YAg4SnSb2Te8 (space group C2/m)
functional: DFT-r2SCAN
density ρ: 6.93 g cm⁻³
decomposition energy ΔEd (compound minus competing phases): 37 meV per atom
E_coh: 2.98 eV per atom
total density of states (TDOS) at EF: 0.16 per eV per atom

NaTcO3 (space group P21/m)
functional: DFT-r2SCAN
density ρ: 5.18 g cm⁻³
decomposition energy ΔEd (compound minus competing phases): 27 meV per atom
E_coh: 4.92 eV per atom
total density of states (TDOS) at EF: 0.14 per eV per atom